When thermal ALD of TiSi2 on Si-terminated C49-TiSi2(021) (axes a < c < b) from Ti(N(CH3)2)4, then SiCl4, then H2 (doses: 10 Pa for 2 s then 100 Pa for 10 s then 100 Pa for 10 s, with 5 s purges) is calculated with a mean-field microkinetic model on rev-vdW-DF2 (worse than guessing on published processes) (remark: this model missed its lab check; the model has no sink for the precursor's carbon, so any that stays limits growth; no growth of TiSi2, with solid TiN favoured; that may be false, as this functional puts deposition too far uphill; not yet steady), the net Si atom uptake per ALD cycle at 400 °C is 0.0051 atoms/nm² and the net Ti atom uptake per ALD cycle at 400 °C is 0.00 atoms/nm².